compound, symmetry, method, bulk modulus by the RPA [GPa], experiment
HfAg2K2Te4, "C222, #21", the RPA on the bulk modulus (on r2SCAN's orbitals), 22.1, -
SrGeSe2, "Pmc2_1, #26", the RPA on the bulk modulus (on r2SCAN's orbitals), 44, -
CuBS2, I-42d, the RPA on the bulk modulus (on r2SCAN's orbitals), 120.7, -
HfTe4, "P4/mcc, #124", the RPA on the bulk modulus (on r2SCAN's orbitals), 35, -
cubic GeTe, Fm-3m, the RPA on the bulk modulus (on r2SCAN's orbitals), 55.6, GeTe (R3m): bulk modulus = 49.9 GPa
Ti3GeO8, Cmmm, the RPA on the bulk modulus (on r2SCAN's orbitals), 236, -
YZrGa, I4/mmm, the RPA on the bulk modulus (on r2SCAN's orbitals), 80.6, -
chalcopyrite AlCuS2, -, the RPA on the bulk modulus (on r2SCAN's orbitals), 81.1, bulk modulus = 94 GPa (chalcopyrite)